Task: estimate the r²SCAN+rVV10 result for FeSe (space group P4/nmm) (nonmagnetic calculation).
Answer: volumetric mass density 6.19 g cm⁻³, atomisation energy per atom 3.83 eV atom⁻¹ and density of states at the Fermi energy 0.684 per eV per atom
In the lab, FeSe (P4/nmm) shows a density of 6.7 g/cm³ (300 K) and a cohesive energy of 707 kJ/mol, or 3.66 eV per atom (heats of formation).

Task: estimate the r2SCAN result for Y2ScTe4 (space group C2/m).
Answer: volumetric mass density 5.51 g cm⁻³, energy above the lowest-energy combination of other phases 18 meV per atom, atomisation energy per atom 4.64 eV atom⁻¹ and density of states at the Fermi energy 0.36 per eV per atom

Q: What does r2SCAN give for GeNb3S6 (space group P63/mcm)?
A: The volumetric mass density is 4.56 g cm⁻³, the energy above the lowest-energy combination of other phases is -15 meV per atom, the atomisation energy per atom is 5.21 eV atom⁻¹ and the density of states at the Fermi energy is 0.29 per eV per atom.
Measurements on GeNb3S6 (2H-NbS2 superstructure, hexagonal) find a density of 4.64 g/cm³ (calculated from lattice parameters, X-ray).

Task: estimate the r2SCAN result for Ta3W (space group Immm).
Answer: volumetric mass density 17.30 g cm⁻³, energy above the lowest-energy combination of other phases -2 meV per atom, atomisation energy per atom 8.02 eV atom⁻¹ and density of states at the Fermi energy 0.86 per eV per atom

Q: What does r²SCAN+rVV10 give for Bi2ScS4Br (space group P2_1/m)?
A: The volumetric mass density is 5.34 g cm⁻³, the energy above the lowest-energy combination of other phases is 40 meV per atom and the atomisation energy per atom is 3.93 eV atom⁻¹.

Task: estimate the r²SCAN+rVV10 result for MgGa2SnN4 (space group Pc).
Answer: volumetric mass density 5.63 g cm⁻³, energy above the lowest-energy combination of other phases 14 meV per atom and atomisation energy per atom 4.44 eV atom⁻¹

Task: estimate the r2SCAN result for BaZnMoF7 (space group P2_1/c).
Answer: volumetric mass density 5.15 g cm⁻³, energy above the lowest-energy combination of other phases 1 meV per atom and atomisation energy per atom 4.63 eV atom⁻¹

Task: estimate the r2SCAN result for rock-salt HgSe (space group Fm-3m).
Answer: volumetric mass density 9.82 g cm⁻³, energy above the lowest-energy combination of other phases 137 meV per atom and density of states at the Fermi energy 0.59 per eV per atom
Measurements on HgSe (F-43m) find a density of 8.245 g/cm³ (298 K).

Q: What does r2SCAN give for Ti3In2 (space group R-3m)?
A: The volumetric mass density is 6.52 g cm⁻³, the energy above the lowest-energy combination of other phases is 38 meV per atom, the atomisation energy per atom is 3.97 eV atom⁻¹ and the density of states at the Fermi energy is 0.49 per eV per atom.

Q: What does r2SCAN give for Sc3IrSi3 (space group C2/m)?
A: The volumetric mass density is 5.61 g cm⁻³, the energy above the lowest-energy combination of other phases is 37 meV per atom, the atomisation energy per atom is 5.75 eV atom⁻¹ and the density of states at the Fermi energy is 0.45 per eV per atom.

Q: What does r2SCAN give for GaZr3N4 (space group Pm-3m)?
A: The volumetric mass density is 7.00 g cm⁻³, the energy above the lowest-energy combination of other phases is 236 meV per atom, the atomisation energy per atom is 6.28 eV atom⁻¹ and the density of states at the Fermi energy is 0.27 per eV per atom.

Task: estimate the r2SCAN result for C40 TaSi2.
Answer: volumetric mass density 9.11 g cm⁻³, energy above the lowest-energy combination of other phases -104 meV per atom, atomisation energy per atom 6.22 eV atom⁻¹ and density of states at the Fermi energy 0.31 per eV per atom
When TaSi2 (P6422) is measured, the density is 9140 kg/m³ (C40).

Q: What does r2SCAN give for Sc10Ga3Sb3 (space group P-62m)?
A: The volumetric mass density is 4.85 g cm⁻³, the energy above the lowest-energy combination of other phases is -4 meV per atom, the atomisation energy per atom is 4.33 eV atom⁻¹ and the density of states at the Fermi energy is 0.56 per eV per atom.

Task: estimate the r²SCAN+rVV10 result for Fe5Co2 (space group R-3m).
Answer: volumetric mass density 8.30 g cm⁻³, energy above the lowest-energy combination of other phases -1 meV per atom, atomisation energy per atom 5.08 eV atom⁻¹ and density of states at the Fermi energy 0.29 per eV per atom

Task: estimate the r2SCAN result for Pd3Cu13 (space group Amm2).
Answer: volumetric mass density 9.77 g cm⁻³, energy above the lowest-energy combination of other phases 13 meV per atom, atomisation energy per atom 4.00 eV atom⁻¹ and density of states at the Fermi energy 0.29 per eV per atom

Task: estimate the rev-vdW-DF2 result for InSbS (space group Pnma).
Answer: volumetric mass density 5.23 g cm⁻³ and energy above the lowest-energy combination of other phases 47 meV per atom